crystal; symmetry; case; functional; quadrupole coupling eQVzz/h of ⁶⁹Ga [MHz]; net spin on the atom (in its Voronoi cell) [electrons]
wurtzite GaN; P63mc; Ta on Ga's site, charge +1, spin 1/2, about Cs symmetry, nucleus: Ga with 4 N at 1.94 to 1.98 Å, 3.28 Å from the atom with the most spin, mean of 2 alike; PBEsol on HSE06 geometries; 13.7; 0.010